First-principles data

TiN(111), with a full layer of NH in the places of the next N versus methylated amorphous SiO2 (a model of SiOCH), with 2.8 Si-CH3 and 1.4 OH per nm², initial uptake of bis(ethylcyclopentadienyl)ruthenium with no inhibitor, precursor at 10 Pa by transition-state theory on optB88-vdW//r2SCAN+rVV10 (no better than guessing on published processes) (remark: r2SCAN+rVV10 missed its lab check on sticking probabilities; first steps on ideal surfaces, not a film's selectivity; one patch of a glass that a learned potential made; the slab may have a lower form; this approach missed its lab check on selectivity; uptake on NH-covered TiN may be too low; uptake on SiOCH may be too high) → log10 of the uptake rate on NH-covered TiN over that on SiOCH (250 °C) -6.6, log10 of the uptake rate on NH-covered TiN over that on SiOCH (350 °C) -6.2
aqueous half-reaction [WO3(OH)]⁻ + 2 H2O + e⁻ ⇌ [WO(OH)5]²⁻ by PBE0-D3(BJ)/SMD//B3LYP-D4 with 12 explicit outer waters (remark: the method's mean absolute error on like measurements is 0.19 V) → standard electrode potential vs SHE -1.36 V
monoclinic HfO2 in P21/c, As(O) center, on the O site with 3 Hf neighbours at a mean 2.08 Å, net spin 0 μB at charge +5 and 1 μB at charge +4, in a metastable form at charge +4 by DFT-HSE06 (remark: it has rearranged away from the named sites; one charge is never the lowest (negative U); the host also self-traps holes; such barriers missed their lab check, and real ones can be far lower) → ΔE_b for hole capture, q = +4 (classical, from potential energy curves along the configuration coordinate) 0.05 eV
bare Mo(110), reaction Hf(NMe2)4 → C8H23HfN4* + H* (by C-H scission; Hf(NMe2)4 = tetrakis(dimethylamido)hafnium) at a full inhibitor layer of butanal (bound by butanal → C4H7O* + ½ H2; 5.9 per nm²), 1.54 nm² cell by r2SCAN+rVV10 → d(C–H) of the reacting pair at the TS 1.76 angstrom, d(H–Mo) of the reacting pair at the TS 2.01 angstrom, d(C–Mo) of the reacting pair at the TS 3.21 angstrom